Computed values

dicopper oxide in Fm-3m, No. 225 / DFT (PBE) / density ρ 6.870 g/cm^3 / ⟨d_NN⟩ 2.240 angstrom / unit cell dimension a 5.172 angstrom / average distance from the O site to its 8 nearest neighbors 2.240 angstrom [experimental value: Cu2O (cubic, Pn-3m): density 6 g/cm³ (298 K)]
Pt2GeSi in P4mm / PET-OMat-S (machine-learned potential) / polycrystalline shear modulus in the Voigt-Reuss-Hill approximation 45.31 GPa / aggregate Young's modulus Y (VRH) 123.9 GPa / Poisson's ratio (Hill) 0.367 / longitudinal wave speed c_L in a polycrystal 4.082 km/s / isotropic aggregate V_S 1.872 km/s / elastic Debye temperature θ_D 250.5 K